{"formula": "AlN", "case": "Sc substitutional on Al next to a Ti substitutional on Al, charge 0, spin 1/2, about Cs symmetry, nucleus: Sc with 4 N at 2.03 to 2.09 Å, part of the defect, 3.12 Å from the atom with the most spin", "xc": "DD-PBE0 on HSE06 geometries", "remark": "not checked against measurements", "quadrupole coupling eQVzz/h of ⁴⁵Sc [MHz]": -12.1}
{"formula": "amorphous In-Zn mixed oxide with a molar In-to-Zn ratio of 5:1", "case": "H atom (neighbours In at 2.01 Å (which has 4 O), In at 2.06 Å (5 O); nearest O at 2.57 and 2.58 Å) at an O vacancy holding one H (charge -1; as H on metal; the missing O was bonded to 3 In; nearest metals In at 1.7 Å, In at 2.0 Å, In at 2.3 Å, In at 2.9 Å and Zn at 3.4 Å)", "xc": "HSE06 on r2SCAN geometries", "remark": "such values missed their lab check, which had only other elements; a learned potential made the glass; the structure isn't a minimum in HSE06; it may ionize in a larger cell; metals trap two of the electrons, and in HSE06 such forms are almost never as stable as charge +1", "quadrupole coupling C_Q of ²H [MHz]": 0.024, "field-gradient asymmetry η": 0.69}
{"formula": "missing O atom with N added, near the boundary of amorphous HfO₂ on amorphous SiO₂", "case": "in the amorphous SiO₂, 0.8 Å away from interface 1", "xc": "TASK", "remark": "one site in one model; the same calculation in HSE06 missed its lab check", "transition level above valence band of amorphous HfO2 (+1/0) [eV]": 0.16, "transition level above valence band of amorphous HfO2 (0/-1) [eV]": 0.99}
{"formula": "the aqueous cleavage of the Si-N bond of Si(NH2)3-NH2 (a cluster model of silicon nitride) by HF2⁻", "case": "6 further explicit waters, etchant at 1 mol/L, associative path", "xc": "ωB97M-V/C-PCM//B3LYP-D4", "remark": "this method missed its lab check; ωB97M-V's Si-N barriers are far below those from measured etch rates", "Gibbs energy barrier at 25 °C (largest rise from the reactants or any minimum reached first) [kJ/mol]": 39.9, "log10 of the Eyring rate per bond in s⁻¹ (25 °C, 1 mol/L of etchant)": 5.8}
{"formula": "bixbyite In₂O₃", "sg": "Ia-3", "case": "Ga substitutional on In next to an In-site vacancy, first In site 6-coordinate by O, mean 2.19 Å, second In site 6-coordinate by O, mean 2.19 Å, spin-only moments 2 μB (charge +1) and 1 μB (charge 0)", "xc": "HISS + one-dimensional multiphonon theory with HSE06 coupling", "remark": "the same atoms are lower as another defect; the host also self-traps holes; from an extrapolated curve; such values missed their lab check badly, and real capture can be far faster", "direct multiphonon capture cross-section at 300 K (hole capture at charge 0) [cm²]": 2.8e-15}
{"formula": "MgO", "case": "B substitutional on Mg next to a Ga substitutional on Mg, charge +1, spin 1/2, about Cs symmetry, nucleus: O with 5 Mg at 1.97 to 2.05 Å, 2.76 Å from the atom with the most spin", "xc": "r2SCAN on HSE06 geometries", "remark": "this charge is never the stable one", "quadrupole coupling eQVzz/h of ¹⁷O [MHz]": 1.51, "net spin on the atom (in its Voronoi cell) [electrons]": 0.040}
{"formula": "amorphous Ga-Zn mixed oxide with a molar Ga-to-Zn ratio of 5:1", "case": "Ga atom (bonded to 4 O; 3.69 Å from the defect) at interstitial H (charge +1; as a hydroxyl; nearest metals Ga at 2.3 Å, Ga at 2.3 Å, Ga at 2.5 Å, Ga at 3.3 Å and Ga at 3.3 Å)", "xc": "HSE06 on r2SCAN geometries", "remark": "such values missed their lab check; a learned potential made the glass", "quadrupole coupling C_Q of ⁷¹Ga [MHz]": 15.9}
{"formula": "gas-phase protolysis Ru(dmpd)2 + CH3OH → Ru(CH3O)(dmpd) + Hdmpd", "case": "Hdmpd: 2,4-dimethyl-1,3-pentadiene, dmpd: 2,4-dimethylpentadienyl", "xc": "PW6B95-D3(BJ)//ωB97X-D3(BJ)", "remark": "the same calculation in ωB97M-V missed its lab check on transition metals' reaction enthalpies", "reaction enthalpy at 298 K [kJ/mol]": 134.1}
{"formula": "α-cristobalite SiO2(101) with 4.9 single silanols per nm²", "case": "band of the torsion of OH bonded to Si (mixed with the bend of OH bonded to In; one mode per cell) at the reacting site before the step In-O-H* + HfCl4 → In-O-HfCl3* + HCl (earlier: InMe3 binds at O-H and loses Me as CH4, then H2O replaces the grafted group's Me with OH, releasing CH4 (twice)), 1.6 nm² cell", "xc": "r2SCAN+rVV10", "remark": "such values missed their lab check in r2SCAN+rVV10; less sure, as it couples to atoms that were held", "harmonic wavenumber [cm-1]": 750}
{"formula": "cubic Y2O3", "sg": "Ia-3", "case": "Al on Y's site next to Hf on Y's site, charge -1, C1 symmetry, local vibrational mode: the highest of 2 found about its light atoms, mainly a stretch of O-Al", "xc": "r2SCAN", "remark": "its lab check passed, but had no case like this", "harmonic wavenumber [cm-1]": 743, "harmonic wavenumber (¹⁸O in place of ¹⁶O at an O 1.76 Å from the defect's Al) [cm-1]": 719}
{"formula": "V_Al defect in the interface region of Al₂O₃ on Al₀.₂₅Ga₀.₇₅N(0001)", "case": "4.1 Å into the Al₀.₂₅Ga₀.₇₅N from interface 2 (N-face (000-1) Al₀.₂₅Ga₀.₇₅N against Al₂O₃), site bonded to 4 N", "xc": "HSE06", "remark": "one site in one model; this method missed its lab check", "isotropic N-14 hyperfine coupling of the atom with the most spin (charge state -1) [MHz]": 18.7}
{"formula": "a single Mn adatom on W(110) under 3% of biaxial compression", "xc": "transition-state theory on PBEsol with r2SCAN+rVV10's prefactor", "remark": "not checked against measurements", "rate per path of hopping in the easiest direction (25 °C) [s⁻¹]": 260000, "rate per path of hopping in the easiest direction (100 °C) [s⁻¹]": 6.6e+06, "rate per path of hopping in the easiest direction (250 °C) [s⁻¹]": 2.6e+08, "rate per path of hopping in the easiest direction (400 °C) [s⁻¹]": 2e+09}
{"formula": "gaseous MoCl2I3", "xc": "ωB97X-D3(BJ)", "dipole moment [D]": 1.21}
{"formula": "near-surface diffusion of Cl away from the bulk in Al/Ni-terminated NiAl(110)", "case": "1.4 Cl nm⁻², emergence from the most stable subsurface site (2.15–4.3 Å deep) to the most stable surface site", "xc": "RPBE on rescaled rev-vdW-DF2 geometries", "remark": "not checked against measurements; the saddle leads to a state with a displaced host atom; not the effective barrier, as the route passes a lower minimum that would trap the atom", "energy of the saddle point relative to the starting site (without zero-point energy) [eV]": 0.09}
{"formula": "interstitial O atom in the vicinity of the SiO₂/Si₃N₄ interface", "case": "on the a-SiO₂ side, 3.0 Å from interface 1, bonds to Si: 2 at charge 0, 2 at charge -2", "xc": "HSE06", "remark": "one site in one model; the defect moves or rebonds away from this site", "net spin moment (charge state 0) [μB]": 0.00, "length of the O atom's shortest bond, to Si (charge state 0) [Å]": 1.612, "intrinsic atomic orbital (IAO) charge of the O atom (charge state 0) [e]": -0.91}
{"formula": "hexagonal Ta₅N₆", "sg": "P6₃/mcm", "case": "interstitial In (Inᵢ) diffusion", "xc": "RPBE on r2SCAN geometries", "remark": "not checked against measurements; a lower path may be missing; may be a little too low, as the path may rely on the cell's periodic images", "migration barrier (in all three dimensions) [eV]": 5.86, "solution energy at the highest saddle (against bulk In) [eV]": 11.05, "migration barrier as a true interstitial, never resting on a host atom's site [eV]": 13.24}
{"formula": "GaN", "case": "Ca substitutional on Ga next to a P substitutional on N, total magnetization (μB): 0 for q = +1, 1 for q = 0, metastable minimum for q = 0", "xc": "DD-r2SCAN", "remark": "a lower electronic state was found; the carrier changes its orbital on the way; one vibration describes it poorly; such barriers missed their lab check, and real ones can be far lower", "Marcus capture barrier (electron capture at charge +1) [eV]": 0.03, "classical capture barrier from the configuration-coordinate curves (hole capture at charge 0) [eV]": 0.19, "Marcus capture barrier (hole capture at charge 0) [eV]": 0.07}
{"formula": "Ga₂O₃ in the amorphous phase", "case": "O atom (bonded to 3 Ga; 2.91 Å from the defect) at interstitial H (charge -1; as H on metal; nearest metals Ga at 1.5 Å, Ga at 2.2 Å, Ga at 2.7 Å, Ga at 2.8 Å and Ga at 2.9 Å)", "xc": "HSE06 on r2SCAN geometries", "remark": "such values missed their lab check; a learned potential made the glass; usually not the lowest form at this charge", "quadrupole coupling C_Q of ¹⁷O [MHz]": 6.34}
{"formula": "RhH(CO)₄* → RhH(CO)₃* + CO* on NH-precovered Rh(111) (6.0 NH/nm²)", "case": "surface cell area 1.01 nm²", "xc": "RPBE//rev-vdW-DF2", "remark": "no saddle, as the path falls straight to the products; the top lies below the separated reactants or products", "energy of the proposed path's top relative to the gas-phase reactant [eV]": -0.88}
{"formula": "amorphous HfO₂ surface carrying 6.7 × 10¹⁴ OH/cm²", "case": "band of the bend of OH bonded to two Hf (the 3rd highest in wavenumber of 5 such; one mode per cell) at the reacting site before the step O-H* + MoO2Cl2 → O-MoO2Cl* + HCl, cell area 1.2 nm²", "xc": "rev-vdW-DF2", "remark": "not checked against measurements; one small patch, and a learned potential made the glass", "infrared intensity (per cell, field normal to the surface) [km/mol]": 6.8}
{"formula": "cubic Mo₃Al", "sg": "Pm-3n", "case": "Ru substitutional on Mo, Δμ_i ≤ 0 and vacancy E_f ≥ 0 as the only bounds on the rich limits, no limits from other compounds", "xc": "r2SCAN", "remark": "not checked against measurements", "solution energy (Mo-rich, Ru from bulk Ru) [eV]": 0.14, "solution energy (Al-rich, Ru from bulk Ru) [eV]": -0.21}
{"formula": "Ge(100)-p(2×2) (clean, buckled dimers)", "case": "N atom (bonded to 2 C and Sn; one of 2 alike) of intact adsorbed Sn(NMe2)4, surface concentration Γ = 0.78 nm⁻²", "xc": "r2SCAN on r2SCAN+rVV10 geometries", "remark": "at best metastable, as a reacted form is lower; less sure, as electrons probably drifted into a level that the hole pulls down", "Bader charge of N (with the core hole, counting its charge) [e]": -1.20, "adsorbate's gain of Bader electrons with the core hole (which overstates the charge transfer)": 0.43}
{"formula": "C", "sg": "Fd-3m", "case": "Ge on C's site next to interstitial C, charge -1, spin 1/2, about Cs symmetry, nucleus: C with 3 C at 1.33 to 1.40 Å, part of the defect and with the most spin", "xc": "PBEsol on HSE06 geometries", "isotropic ¹³C hyperfine coupling a [MHz]": 48.4, "axial ¹³C hyperfine coupling b (A∥ = a + 2b) [MHz]": 71.8, "net spin on the atom (in its Voronoi cell) [electrons]": 0.600}
{"formula": "In-Ga-Zn oxide (amorphous, 1:1:4 metal atomic ratio)", "case": "O atom (bonded to 2 In and 2 Zn at 2.00 to 2.20 Å), pristine structure from quench run 6", "xc": "LAK on r2SCAN geometries", "remark": "such values missed their lab check; a learned potential made the glass", "quadrupole coupling C_Q of ¹⁷O [MHz]": 2.25}